Calculated properties

Within r2SCAN, the (100) facet of NbRuAu (space group No. 63) (7.6 Å film) is found to have a D(E) averaged from about 0.2 eV below to about 0.2 eV above EF of 0.861 states/eV per atom.
Within SCAN+rVV10, neutral antisite Cu on the As sublattice (CuAs) in CuAsO4 (space group No. 15) (36-atom cell, from the pure elements) (remark: doubtful: it includes the strain energy of another functional's geometry) is found to have a formation enthalpy of 6.21 eV.
The (100) facet of LaTiAlGe2 (space group No. 119) (6.1 Å film) was studied in r2SCAN+SOC, where its vacuum work function equals 3.97 eV.
Ti3Co2Ni2Zn (space group No. 8) was studied in PBEsol, where its D_calc equals 7.399 g cm⁻³, its avg. NN distance rNN equals 2.466 Å, its average bond length from Co to its 8 closest atoms equals 2.533 Å and its average bond length from Ni to its 8 closest atoms equals 2.533 Å.
A (010)-oriented slab of Ag2SnSe3 (about 13 Å thick ({110} on the underlying cubic axes)) was studied in r2SCAN, where its D(E) averaged from about 0.2 eV below to about 0.2 eV above EF equals 0.049 states/eV per atom.
A neutral Ge vacancy in SnGeO4 (space group C2/m) (36-atom cell) was studied in DD-r2SCANH, where its computed largest gap near EF equals 3.769 eV, its computed ε(lowest unoccupied) − ε(highest occupied) equals 3.769 eV, its M_tot per cell equals 4 Bohr magnetons and its maximum spin magnetic moment on a single atom equals 0.905 Bohr magnetons.
Within PET-OMat-S (machine-learned potential), a substitutional Ge impurity at the Al site (GeAl) (site 1 of 4) in Al6As5Sb (space group No. 25) (1 in 12) is found to have a substitutional energy of 1.25 eV.
Within r2SCAN, Ir substituting for Ge (site 1 of 2) in GeS2 (space group Fdd2) (16.7% Ir) is found to have a computed largest gap near EF of 0.527 eV and a computed ε(lowest unoccupied) − ε(highest occupied) of 0.527 eV. When undoped GeS2 (amorphous, glass) is measured, the optical gap is 3.2 eV (approximate).
Within HSE06, neutral antisite S on the Pb sublattice (SPb) (site 3 of 3) in Pb3Zn2S5 (space group No. 8) (30-atom cell, from the pure elements) (remark: doubtful: it includes the strain energy of another functional's geometry) is found to have a formation enthalpy of 2.24 eV.
MgHgGePbP4 (space group No. 82) was studied in PBEsol, where its θD from elastic constants equals 260.8 K.
Within LDA, Ba2Pt2In (space group No. 15) is found to have a D(E) averaged from about 0.2 eV below to about 0.2 eV above EF of 0.435 states/eV per atom.
Within HSE06, the (11-20) facet of LiSrZnF6 (space group No. 149) (10.3 Å film) is found to have a computed bandgap energy of 0.00 eV.
Within HSEsol, a substitutional B impurity at the N site (BN) (site 1 of 5) in ordered Hf0.75Ti0.25N (space group No. 12) (1 in 24) is found to have a D(E) averaged from about 0.4 eV below to about 0.4 eV above EF of 0.281 states/eV per atom.
The (100) facet of ordered In0.4Ga0.6Sb (space group No. 119) (4.4 Å film) was studied in r2SCAN, where its specific surface energy equals 0.41 J m-2.
Within rMS-RPBEl, a 2D sheet of scandium(III) sulfide (space group No. 164) (2 layers) is found to have a hole eff. mass (directional harmonic avg.) of 1.132 m0.
SrCaPb (space group No. 62) was studied in HSE06, where its computed largest gap near EF equals 0.644 eV and its computed ε(lowest unoccupied) − ε(highest occupied) equals 0.644 eV.
Within HSE06, a substitutional Si impurity at the In site (SiIn) in ordered In0.5Al1.5NP (space group No. 6) (1 in 4) (remark: doubtful: it includes the strain energy of another functional's geometry) is found to have a substitutional energy of -0.35 eV.
Within PET-OMat-S (machine-learned potential), a neutral Ni vacancy (site 1 of 2) in TaNi6Zn (space group P-6m2) (24-atom cell, from the pure elements) is found to have a formation enthalpy of 1.57 eV.
Within WC, the (110) facet of MgY2 (space group No. 123) (5.2 Å film) is found to have a D(E) averaged from about 0.2 eV below to about 0.2 eV above EF of 1.497 states/eV per atom.
Within r2SCAN, a substitutional Mo impurity at the Ti site (Mo_{Ti}) in ZrTi2V3C6 (space group No. 12) (1 in 4) is found to have a unit cell dimension a of 15.80 Å, a b of 3.047 Å, a length of lattice vector c of 5.276 Å, an average distance from the impurity site to the 6 nearest atoms of 2.179 Å and a volume change per atom of 0.133 %.
Neutral C in an interstitial position (C_{i}) in CuMn2Ge2 (space group No. 51) (30-atom cell) was studied in r2SCAN, where its D(E) averaged from about 0.4 eV below to about 0.4 eV above EF equals 0.459 states/eV per atom, its spin polarization near EF equals 1.47 %, its M_tot per cell equals 30.22 Bohr magnetons and its maximum spin magnetic moment on a single atom equals 3.143 Bohr magnetons.
A (001) film of Ni3Bi2Te2 (about 12 Å thick (on the ordered crystal's own axes), with Sb for the outermost Bi) was studied in v2-sregTM, where its D(E) averaged from about 0.2 eV below to about 0.2 eV above EF equals 0.601 states/eV per atom.
The (100) facet of MnFe3PtNi3 (space group No. 44) (8.9 Å film) was studied in HISS, where its D(E) averaged from about 0.2 eV below to about 0.2 eV above EF equals 0.206 states/eV per atom, its spin polarization near EF equals 3.96 % and its maximum spin magnetic moment on a single atom equals 4.468 Bohr magnetons.
BeAl6P2As5 (space group No. 5) (middle pair) was studied in PBEsol (remark: doubtful), where its defect pairing energy (negative when pairing is favourable) equals -0.129 eV.